Simulation summary

* Sr2LaGaSe5 [Cmc21]: r²SCAN+rVV10 formation enthalpy -1.9 eV/atom
* CuSe3O9 [Cc]: r²SCAN+U Bader partial charge averaged over Cu sites 1.36 e, Bader partial charge averaged over Se sites 2.63 e, Bader partial charge averaged over O sites -1.03 e
* Zr2Ag [I4/mmm, no. 139]: r2SCAN interband ε2 at 0.5 eV 38, interband ε2 at 0.75 eV 41, interband ε2 at 1 eV 31, interband ε2 at 1.25 eV 28, interband ε2 at 1.5 eV 33, interband ε2 at 2 eV 25
* TlSn5Br12 [C2/m, no. 12]: r²SCAN+rVV10 formation enthalpy -0.8 eV/atom
* LaMgSn [P6_3/mmc, no. 194]: r2SCAN formation enthalpy -0.7 eV/atom
* C18H24O2 [P-1, no. 2]: r²SCAN+rVV10 me* (8° from [110]) 1.7 mₑ, me* (22° from [1−10]) 4.6 mₑ, electron effective mass in a direction tilted 18 degrees from the perpendicular to the ab plane 7.0 mₑ
* Zr2FeCo [P4/mmm]: r2SCAN interband ε2 at 3 eV 19, interband ε2 at 5 eV 12
* Y6Pd13Ga4 [Im-3m, no. 229]: r2SCAN mean atomic volume 18 Å³/atom
* Pd2PtCu2 [Cmmm]: r2SCAN first-neighbor distance r(Pd–Cu) 2.63 angstrom, first-neighbor distance r(Pt–Cu) 2.64 angstrom
* In2ZrI4Cl2 [C2/m, no. 12]: r²SCAN+SOC r2SCAN+SOC band gap 1.70 eV
* LaCo6Sn6 [P6/mmm, no. 191]: r2SCAN 11 component of the elastic stiffness tensor in Voigt notation 181 GPa, 12 component of the elastic stiffness tensor in Voigt notation 76.3 GPa, 13 component of the elastic stiffness tensor in Voigt notation 48.7 GPa, 33 component of the elastic stiffness tensor in Voigt notation 271 GPa, 44 component of the elastic stiffness tensor in Voigt notation 56.7 GPa
* TaV4W5 [P4/mmm, no. 123]: r2SCAN ρ × λ (worst axis) 9.42 ×10⁻¹⁶ Ω m²
* FrK2Cu3P2 [R-3m, no. 166]: r²SCAN+rVV10 energy above the ground-state hull 0.0 meV atom⁻¹, mass per unit volume 4.71 g/cm^3, SOC-corrected formation energy -0.398 eV/atom
* Sr2IrNbO6 [P21/m]: r2SCAN rigidity modulus 67.1 GPa, modulus of elasticity in tension 180 GPa, transverse contraction ratio 0.34, mass per unit volume 7.30 g/cm^3, B 185 GPa, universal anisotropic index 1.6
* CaCu2P2 [P4/nmm]: r2SCAN Ca 3d PDOS at EF (states/eV/Ca atom) 0.14, Cu 3d PDOS at EF (states/eV/Cu atom) 0.19, P 3p PDOS at EF (states/eV/P atom) 0.44
* HfZrTiNi2Pd2As4 [Pm, no. 6]: r2SCAN Zr quadrupolar coupling constant CQ (absolute value) 11.1 MHz, highest NQR transition frequency for Zr 3.13 MHz, electric field gradient Vzz at Ti -1.97 ×10²¹ V/m², EFG asymmetry parameter η at the Ti site 0.65, Ti quadrupolar coupling constant CQ (absolute value) 11.8 MHz, highest NQR transition frequency for Ti 2.41 MHz
* CaAu6In2 [C2/m, no. 12]: r2SCAN Bader partial charge averaged over Ca sites 1.40 e, Bader partial charge averaged over Au sites -0.49 e, Bader partial charge averaged over In sites 0.77 e
* CaMg2ZnF8 [Cmmm, no. 65]: r2SCAN B0 97 GPa
* HgFe2Br6Cl2 [P-3]: r²SCAN+U+rVV10 first-neighbor distance r(Fe–Cl) 2.14 angstrom, first-neighbor distance r(Fe–Br) 2.38 angstrom, first-neighbor distance r(Hg–Br) 2.81 angstrom
* Rb2UNp2Te6 [C2/m, no. 12]: HSE06 calculated Eg^dir 1.49 eV
* Au4ZnGa2 [R-3m, no. 166]: r2SCAN number of electrons in occupied 5d states per Au atom 9.7, Au 5d-band center vs. EF (occupied states) -5.01 eV, number of electrons in occupied 3d states per Zn atom 10, Zn 3d-band center vs. EF (occupied states) -8.04 eV, number of electrons in occupied 4s states per Ga atom 1.4, Ga 4s-band center vs. EF (occupied states) -6.99 eV
* Ti2NiPt2CuAl2 [P-4m2, no. 115]: r2SCAN Ti 3d PDOS at EF (states/eV/Ti atom) 0.94, Ni 3d PDOS at EF (states/eV/Ni atom) 1.02, Pt 5d PDOS at EF (states/eV/Pt atom) 0.26, Cu 3d PDOS at EF (states/eV/Cu atom) 0.12, Al 3p PDOS at EF (states/eV/Al atom) 0.23
* sylvite (KCl): HSE06 calculated VBM–CBM gap 6.6 eV [experiment: band gap = 8.7 eV (single crystal, direct)]
* Ni4Zn3 [R-3, no. 148]: r2SCAN Bader partial charge averaged over Ni sites -0.19 e, Bader partial charge averaged over Zn sites 0.25 e
* Ba2ZnAl2 [Immm, no. 71]: r2SCAN density of states at the Fermi level 0.58 per eV per atom
* La3Ga4Si4 [C2/m, no. 12]: r2SCAN interband ε2 at 3 eV 17, interband ε2 at 5 eV 8.1
* BiCuO2 [C2/m, no. 12]: r2SCAN m*_DOS (electrons) 0.40 mₑ, effective density of states at the conduction band edge at room temperature 6.4e+18 per cm³, gap to the next-higher conduction band 1.23 eV, effective mass of a hole (m*h) 3.0 mₑ, density-of-states mass md* for holes 8.6 mₑ, VB effective density of states at room temperature 6.4e+20 per cm³
* Gd(SO4)Cl [P2_1/c, no. 14]: r2SCAN 46 component of the elastic stiffness tensor in Voigt notation -4.6 GPa
* C3H19NNa2O12P2 [P-1, no. 2]: r²SCAN+rVV10 number of electrons in occupied 2p states per C atom 2.9, mean energy of the filled carbon 2p states measured from the valence band edge -5.13 eV, number of electrons in occupied 3p states per P atom 1.3, mean energy of the filled phosphorus 3p states measured from the valence band edge -5.19 eV, number of electrons in occupied 2p states per O atom 5.0, mean energy of the filled oxygen 2p states measured from the valence band edge -3.56 eV
* VRh2Ir8 [C2/m, no. 12]: r2SCAN density of states at the Fermi level 0.90 per eV per atom
* Cu2ZrTeSe2 [C2/m]: r2SCAN m*_DOS (electrons) 1.4 mₑ, effective density of states at the conduction band edge at room temperature 4.1e+19 per cm³, gap to the next-higher conduction band 0.47 eV, effective mass of a hole (m*h) 0.68 mₑ, density-of-states mass md* for holes 1.1 mₑ, VB effective density of states at room temperature 3e+19 per cm³
* SrPbTi2O6 [Amm2]: r²SCAN shifted to the HSE06 gap refractive index at 589 nm for light polarized along a 2.41, refractive index nb at 589 nm 2.42, refractive index for 589 nm light polarised parallel to the c-axis 2.38 [experiment: Pb0.5Sr0.5TiO3 (alloy): refractive index = 2.27 (film, at 532 nm)]